r²SCAN with HSE06 band edges predicts that the interface between Pd and AlP(110) (remark: this method failed a lab check: a barrier's change between two contacts on one III–V crystal; this method failed a lab check: a barrier's change between two nitrides or other such compounds on Si or Ge) has an n-type barrier height of 0.88 eV and a p-type barrier height of 1.38 eV. r²SCAN with HSE06 band edges gives the interface between Pd2Ge and SiGe(001) an n-type barrier height of 0.75 eV and a p-type barrier height of 0.29 eV. r²SCAN with HSE06 band edges gives the interface between VIr and InAs(001) (remark: this method failed its lab check) an n-type barrier height of -0.39 eV and a p-type barrier height of 0.64 eV. hybrid DFT (HSE06) predicts that O as an interstitial at the interface of TiN(111) on Si(111) (1.95×10¹⁴ per cm²) (remark: another sort of site lies lower; a lone dopant may differ; an idealized interface; the same calculation in r2SCAN failed its lab check) has an electron Schottky barrier height of 0.52 eV and a ΦBp of 0.63 eV. r²SCAN+rVV10 with HSE06 band edges predicts that LaTe(100) on a SiO2(110) [I-42d] substrate (remark: this method failed a lab check: a barrier's change between two metals on one substrate) has an n-type barrier height of 2.37 eV and a p-type barrier height of 5.46 eV. r²SCAN+rVV10 with HSE06 band edges predicts that TiW(100) [bcc (100)] on a SrSe(100) substrate (remark: this method failed a lab check: a barrier's change between two metals on one substrate) has an n-type barrier height of 0.44 eV and a p-type barrier height of 2.50 eV. r²SCAN+rVV10 with HSE06 band edges gives YPt2(100) on a Sr2Sn(001) substrate (remark: this method failed a lab check: a barrier's change between two metals on one substrate) an n-type barrier height of 0.36 eV and a p-type barrier height of 0.17 eV. r²SCAN+rVV10 with HSE06 band edges gives Cd(0001) on an AgCuS(001) substrate (remark: this method failed a lab check: a barrier's change between two metals on one substrate) an n-type barrier height of 0.81 eV and a p-type barrier height of 0.32 eV. r²SCAN+rVV10 with HSE06 band edges gives Sn(110) on a Ge(100) substrate (remark: this method failed a lab check: a barrier's change between two metals on one substrate) an n-type barrier height of 0.72 eV and a p-type barrier height of -0.05 eV. r²SCAN with HSE06 band edges gives the interface between Ni2Si and Si(111), with As segregation (remark: this method failed its lab check) an n-type barrier height of -0.01 eV and a p-type barrier height of 1.13 eV. DFT (r2SCAN) gives interstitial H at the Ti(0001)/4H-SiC(0001) interface (at a coverage of 3.05 × 10¹⁴ atoms cm⁻²) (remark: the cell has a built-in field; an idealized interface; this method failed its lab check on Si and Ge) an electron Schottky barrier height of 0.91 eV and a ΦBp of 1.69 eV. r²SCAN+rVV10 with HSE06 band edges gives the PtTe–monolayer TiS3 interface (remark: this method failed a lab check: a barrier's change between two contacts, against spectra) an n-type barrier height of 0.353 eV and a p-type barrier height of 0.762 eV.